First-principles data

PBE0-D3(BJ)/SMD//B3LYP-D4 with no outer waters gives [Al(C2H5NO2)(OH)(H2O)4]²⁺ + C2H4NO2⁻ = [Al(C2H4NO2)2(H2O)2]⁺ + 3 H2O (aqueous) (ligand, in any protonation state: glycinate) (remark: the same calculation in ωB97M-V/SMD missed its lab check; the method's mean absolute error on like measurements is 8.8 log units) a base-10 logarithm of the binding constant K at 25 °C of 18.7. rev-vdW-DF2//r2SCAN+rVV10 gives the reaction InCH3(g) + H* → InH(CH3)* (insertion in a surface bond) at a surface Ga atom on H-covered GaN(0001) (H on three top atoms in four, 1.05 nm² cell) (remark: not checked against measurements; other bonds change too) a reaction energy relative to the separated reactants of -1.81 eV. B2GP-PLYP-D3(BJ)//ωB97X-D3(BJ) predicts that the gas-phase dissociative ionization e⁻ + Ru(tBu-dad) → Ru⁺ + tBu-dad + 2 e⁻ (tBu-dad: 1,4-di-tert-butyl-1,4-diazabutadiene) (remark: not checked against measurements; a ground state's spin is unsure; an atom's spin-orbit lowering may be too small) has a thermochemical onset at 0 K of 9.66 eV. r2SCAN + Landauer transport gives O_i at the asymmetric 22° GB (10 -9 -1 7)/(5 -11 6 7), hcp Ru (site no. 70 of 136 in order of increasing energy from a machine-learning potential, 0.84 solutes per nm²) (remark: this method missed its lab check on pure metals' clean boundaries) a solute-induced increase in specific grain boundary resistance of 0.066 fΩ m², an ASR (area-specific resistance) of 0.729 fΩ m², a R̄ (incident from (10 -9 -1 7) grain) of 53.1 %, a R̄ (incident from (5 -11 6 7) grain) of 54.2 % and a Landauer G/A of 0.7365 ×10¹⁵ S/m². PBEsol gives a rutile cell of 16 TiO2 formula units with 2 Ti replaced with Al and 1 O atom removed (most stable configuration found, (110)-oriented film, 0% in-plane biaxial strain, Cm symmetry, axes of the ideal rutile cell, a ≤ b) (remark: not checked against measurements; functionals disagree on whether it's polar; for one orientation of the dopants; the cell is polar, so this may be a frozen ferroelectric's response; undoped rutile TiO2 comes out much too soft; includes local shifts around the defects) a point-charge polarization with formal ionic charges of 10.4 μC/cm2. r2SCAN gives Mo2IrB2 (#58) (r2SCAN-relaxed structure, c < a < b) an average Fermi velocity of 3.55 ×10⁵ m/s. r2SCAN with HSE06 band edges gives H on C's site in 4H-SiC (P63mc) (on the 2a site with 4 Si neighbours at a mean 1.89 Å, in the growth that favours it most, with chemical potentials relative to the elements of -0.71 eV for H and -0.59 eV for C) (remark: an unsure finite-size correction; not checked against measurements) a formation energy (charge +3, Fermi level at VBM) of 1.20 eV and a formation energy (charge -3, Fermi level at VBM) of 14.86 eV. r2SCAN+rVV10 gives the etch step ClF3(g) → Cl (on 3 W) + F (on 1 W) + 2 F (each on 2 W) (ClF3 breaking its Cl-F bond) on W (110) surface, no adsorbates (surface unit cell of 1.13 nm²) (remark: not checked against measurements; no saddle was found) an activation energy referenced to the starting configuration of the path of 0.00 eV. ωB97X-D3(BJ) predicts that gaseous Nb(NtBu)(OH)3⁻ (doublet, anion of: (tert-butylimido)trihydroxoniobium) has a lowest Hirshfeld spin on a single OH ligand of 0.02 and a maximum Hirshfeld spin population on a single hydroxo ligand of 0.06. scalar-relativistic r2SCAN predicts that the In + Re system (two neutral atoms in free space) (lowest-energy electronic state found) has a HOMO energy at 0.4 Å of -4.40 eV, a HOMO energy at 0.45 Å of -4.86 eV, a HOMO energy at 0.5 Å of -5.30 eV, a HOMO energy at 0.6 Å of -5.94 eV, a HOMO energy at 0.7 Å of -5.50 eV and a HOMO energy at 0.8 Å of -5.16 eV. r2SCAN with semicore states predicts that an In atom (bonded to 5 O at 2.08 to 2.29 Å) in non-crystalline In-Ga oxide of metal composition In:Ga = 3:1 (quenched structure 1, no defects) (remark: such values missed their lab check, which had only other elements; a learned potential made the glass) has a QCC C_Q for In-115 of -154 MHz. rev-vdW-DF2//r2SCAN+rVV10 predicts that the etch reaction GaF3(s) + 3 Hacac(g) → Ga(acac)3(g) + 3 HF(g) of bulk crystalline GaF3 (R-3c) (remark: only r2SCAN+rVV10 has a lab check's verdict) has an overall energy of reaction per atom etched of 1.32 eV. PBEsol predicts that Al0.67Sc0.33N (wurtzite), O content 12.5% of anion sites, compensating cation vacancies 4.17% of cation sites (fully relaxed, single Al30Sc16N42O6 SQS) has a basal-plane static dielectric constant at fixed strain of 9.60 and an εzz (static, z ∥ c) at constant strain of 13.87. LDA predicts that tetragonal (P42/nmc) HfO2 with uncompensated O vacancies on 1.56% of the O sites (constrained to polar-phase (111) (ε_biaxial = 0%), own most stable orientation, Hf32O63 per cell) (remark: not checked against measurements) has an orientationally averaged ε∞ of 5.41. r2SCAN predicts that Ge (Fd-3m) with Sn on 0.781% of the Ge sites (3.4×10²⁰ cm⁻³) (periodic array of neutral dopants, at the undoped r2SCAN lattice) (remark: not checked against measurements) has a computed bandgap variation arising from impurity-induced lattice strain alone of -0.013 eV. scalar-relativistic r2SCAN gives the Se + Rb system (two neutral atoms in free space) (lowest state identified, atoms colliding head-on, vs. initial relative kinetic energy) (remark: not checked against measurements) a distance of closest approach at 1000 eV of 0.619 Å and a distance of closest approach at 3000 eV of 0.4344 Å. r2SCAN predicts that the coincidence interface of Rh(111) with Si-terminated 3C-SiC(111) (4:3 supercell match, relative rotation 30°, with the strain (0.7% and 0.7%) applied to SiC) (remark: not checked against measurements; an idealized interface) has a cleavage energy within the Rh, with the interfacial Rh layer remaining attached of 3.78 J/m^2. scalar-relativistic MP2 gives an isolated pair of neutral S and Sc atoms (lowest electronic state found, relative to the separate atoms) (remark: not checked against measurements) a V(r = 1 Å) of 74.53 eV, a V(r = 1.2 Å) of 31.17 eV, a V(r = 1.3 Å) of 19.54 eV, a V(r = 1.5 Å) of 5.739 eV, a V(r = 1.6 Å) of 1.641 eV and a V(r = 1.8 Å) of -3.067 eV. r2SCAN ΔSCF on r2SCAN+rVV10 geometries gives a C atom (in CH3; bonded to 3 H, and to Si of the surface; one of 2 alike) of reacted InMe3 (split into CH3In (on Si) and 2 × CH3 (on Si)) on H-terminated Si(100)-(2×1) (one H per dimer atom) (surface coverage 0.85 nm⁻²) (remark: not checked against measurements; other products may be lower) a C 1s core-electron binding energy shift (ΔCEBE) from C attached to 3 H and one In in gaseous Me3In of -0.42 eV, an initial-state part of the C 1s shift (relative to C bonded to 3 H and In in gaseous InMe3) of 0.80 eV and a final-state (screening) part of the C 1s shift (relative to C bonded to 3 H and In in gaseous InMe3) of -1.22 eV. HSE06 ΔSCF on r2SCAN+rVV10 geometries predicts that an N atom (in H4HfN2; bonded to 2 H and Hf; one of 2 alike) of the adsorbed product of the step N-H* + N-Hf(NH2)3* → (N)2Hf(NH2)2* + NH3 (earlier: HfCl4 binds at N-H and loses Cl as HCl, then NH3 replaces the grafted group's Cl with NH2, releasing HCl (three times)) on β-Si3N4(0001) surface with 6.0 NH2 and 6.0 NH groups per nm² (surface coverage 0.67 nm⁻²) (remark: not checked against measurements; the product may have lower forms) has a XPS chemical shift of N 1s vs. N bonded to 3 H in NH3(g) of -4.13 eV. binary-encounter-Bethe (BEB) theory on Hartree-Fock orbitals with an ωB97M-V threshold predicts that gaseous TeH(OMe) (name: hydrido(methoxo)tellurium) (remark: not checked against measurements) has a total ionisation cross section σ_ion for 10 eV electrons of 0.391 Å², a total ionisation cross section σ_ion for 12 eV electrons of 0.981 Å², a total ionisation cross section σ_ion for 15 eV electrons of 2.16 Å², a total ionisation cross section σ_ion for 20 eV electrons of 4.16 Å², a total ionisation cross section σ_ion for 30 eV electrons of 6.99 Å² and a total ionisation cross section σ_ion for 50 eV electrons of 9.12 Å². RPBE//r2SCAN+rVV10 gives the reaction La* + F* + HCl(g) → LaCl* + HF(g) at a top La atom (originally bonded to 9 F) on LaF3(0001) (1.33 nm² cell) (remark: not checked against measurements) a reaction energy of the ligand uptake step of 0.07 eV. r2SCAN ΔSCF gives an In atom (neighbours O at 2.10, 2.11, 2.12, 2.14 and 2.15 Å; nearest metal In at 3.09 Å) in low-density a-InGaZnO4 (ρ = 4.75 g/cm³) (quenched structure 7, no defects) (remark: not checked against measurements; a learned potential made the glass) a ΔEB(In 3d) with respect to the pristine-film In average of -0.31 eV. r2SCAN gives a Ga atom (bonded to 4 O at 1.80 to 1.92 Å) in amorphous In-Ga-Zn oxide (In:Ga:Zn = 5:1:6) (defect-free, quenched sample 4) (remark: such values missed their lab check; a learned potential made the glass) a quadrupole interaction constant C_Q of the ⁷¹Ga nucleus of 22.2 MHz and an asymmetry ηQ of the quadrupole coupling tensor of 0.30.